Computed values

Compound, Space group, System, Functional, Remark, Result
trigonal Zn4Hg2S3Se3, "P3m1, no. 156", +1% uniaxial strain along [0001], vdW-DF3-opt2, -, E_strained − E_unstrained 0.515 meV atom⁻¹; longitudinal stress in uniaxial tension (+) or compression (−) 0.867 GPa
γ-InSe, "R3m, no. 160", +3% uniaxial strain along [1-100], r2SCAN+D3(BJ), -, E_strained − E_unstrained 4.791 meV atom⁻¹; longitudinal stress in uniaxial tension (+) or compression (−) 1.752 GPa
tetragonal Ga3InBa, "I-4m2, no. 119", +1% biaxial strain in the (001) plane, PET-MAD-S 1.6 (machine-learned potential), -, E_strained − E_unstrained 1.263 meV atom⁻¹; ⟨σ∥⟩ (tension positive) 0.829 GPa
hexagonal NaBC, "P63/mmc, no. 194", -1.5% biaxial strain in the (0001) plane, TM, -, E_strained − E_unstrained 8.327 meV atom⁻¹; ⟨σ∥⟩ (tension positive) -9.635 GPa
Heusler Co2MnGa, Fm-3m, -2% biaxial strain in the (111) plane, HSE06 hybrid DFT, doubtful, E_strained − E_unstrained 9.241 meV atom⁻¹; ⟨σ∥⟩ (tension positive) -5.811 GPa
4H-ZnS, -, +1.2% uniaxial strain along [11-20], DFT (PBEsol), -, E_strained − E_unstrained 0.803 meV atom⁻¹; longitudinal stress in uniaxial tension (+) or compression (−) 1.114 GPa
tetragonal Cu2BaO2, "I41/amd, no. 141", +3% shear strain between [100] and [001], PET-OMat-S (machine-learned potential), -, E_strained − E_unstrained 0.735 meV atom⁻¹; τ 0.504 GPa
orthorhombic Hf2PbCaO6, "Imm2, no. 44", +3% biaxial strain in the (100) plane, r2SCAN meta-GGA, doubtful: two programs disagree under PBEsol, E_strained − E_unstrained 23.83 meV atom⁻¹
tetragonal Hg2STe, "P-4m2, no. 115", +3% biaxial strain in the (001) plane, Stillinger-Weber (force field), -, E_strained − E_unstrained 8.362 meV atom⁻¹; ⟨σ∥⟩ (tension positive) 1.563 GPa
CdZn6S7, R3m, +3.6% shear strain between [11-20] and [0001], Stillinger-Weber (force field), -, E_strained − E_unstrained 2.035 meV atom⁻¹; τ 0.919 GPa
tetragonal HfBa2Se4, "I4/mmm, no. 139", +1% biaxial strain in the (001) plane, mBEEF, -, E_strained − E_unstrained 1.825 meV atom⁻¹; ⟨σ∥⟩ (tension positive) 1.009 GPa
cubic AlYF6, "Fm-3m, no. 225", -1.5% biaxial strain in the (001) plane, revTPSS, -, E_strained − E_unstrained 7.413 meV atom⁻¹; ⟨σ∥⟩ (tension positive) -4.250 GPa
Pt5Au, P4/mmm, -2.4% biaxial strain in the (001) plane, HSE12, doubtful, E_strained − E_unstrained 7.199 meV atom⁻¹
AlBAs2, P-4m2, -1.5% biaxial strain in the (001) plane, r2SCAN meta-GGA, -, E_strained − E_unstrained 4.826 meV atom⁻¹; ⟨σ∥⟩ (tension positive) -2.929 GPa
monoclinic As2Se3, "C2/m, no. 12", -1% uniaxial strain along [010], MACE-MPA-0+D3(BJ) (machine-learned potential), -, E_strained − E_unstrained 0.469 meV atom⁻¹; longitudinal stress in uniaxial tension (+) or compression (−) -0.618 GPa
moissanite-6H (SiC), -, "+2.4% biaxial strain in the (0001) plane, other dimensions held", PET-OMat-S (machine-learned potential), -, E_strained − E_unstrained 20.55 meV atom⁻¹; ⟨σ∥⟩ (tension positive) 12.34 GPa
Li5PS, P4/mmm, -0.8% uniaxial strain along [001], vdW-DF-cx, -, E_strained − E_unstrained 0.200 meV atom⁻¹; longitudinal stress in uniaxial tension (+) or compression (−) -0.469 GPa
trigonal SnHfS2Se2, "P-3m1, no. 164", -0.5% biaxial strain in the (0001) plane, PET-MAD-S 1.6+D3(BJ) (machine-learned potential), -, E_strained − E_unstrained 0.561 meV atom⁻¹; ⟨σ∥⟩ (tension positive) -0.770 GPa
tetragonal Zn2La2AsSbO2, "P4mm, no. 99", +1.6% biaxial strain in the (001) plane, r2SCAN meta-GGA, -, E_strained − E_unstrained 4.770 meV atom⁻¹; ⟨σ∥⟩ (tension positive) 2.316 GPa
tetragonal ScLuAs2O8, "I-4m2, no. 119", +4.5% shear strain between [001] and [100], r2SCAN meta-GGA, -, E_strained − E_unstrained 6.055 meV atom⁻¹; τ 3.562 GPa
kotulskite (PdTe), P63/mmc, +2.4% uniaxial strain along [1-100], PET-OMat-S (machine-learned potential), -, E_strained − E_unstrained 2.363 meV atom⁻¹; longitudinal stress in uniaxial tension (+) or compression (−) 1.492 GPa
NiAs-type MgTe, -, +1.5% shear strain between [1-100] and [11-20], BEEF-vdW, -, E_strained − E_unstrained 0.388 meV atom⁻¹; τ 0.306 GPa
cubic CoZrAs, "F-43m, no. 216", -1.2% biaxial strain in the (001) plane, DFT-LDA, -, E_strained − E_unstrained 5.238 meV atom⁻¹; ⟨σ∥⟩ (tension positive) -4.467 GPa
monoclinic ZnHgBe2Se4, "Cm, no. 8", +5.4% shear strain between [100] and [010], DFT (PBEsol), -, E_strained − E_unstrained 4.790 meV atom⁻¹; τ 1.354 GPa